Simulation summary

Calculations on the third transition state in the aqueous cleavage of the Sn-O bond of Sn(CH3)(OH)2-OSn(OH)2CH3 (a cluster model of a tin-oxo resist) by oxalic acid (3 further explicit waters, etchant at 1 mol/L, a path on which the metal first binds the new group; at this point: Sn-O breaks) with ωB97M-V/SMD//B3LYP-D4 yield a Sn-O WBO (bond to leaving group) of 0.10, an IAO-derived charge of the tin center of 1.86 e and a charge of the departing O atom in the intrinsic atomic orbital basis of -0.89 e.